Computed values

hexagonal BNb2Sn (space group #194)
functional: r2SCAN+rVV10
modulus of elasticity in shear: 84 GPa
Young's modulus (Y): 215 GPa

Cu3Nb2O8 (space group P-1)
functional: r2SCAN+U
modulus of elasticity in shear: 55 GPa
Young's modulus (Y): 143 GPa

rhombohedral AlGeTe (space group #166)
functional: r2SCAN meta-GGA
modulus of elasticity in shear: 16 GPa
Young's modulus (Y): 38 GPa

orthorhombic CdMg3S4 (space group #31)
functional: r2SCAN meta-GGA
modulus of elasticity in shear: 20 GPa
Young's modulus (Y): 54 GPa